First-principles data

When Ge3MgMn6Sn3 [P-6m2] is calculated with r²SCAN+rVV10 (remark: doubtful: it includes the strain energy of another functional's geometry), the E_mix (ref. MgMn6Sn6 and MgMn6Ge6, both P6/mmm) is 60.16 meV/atom.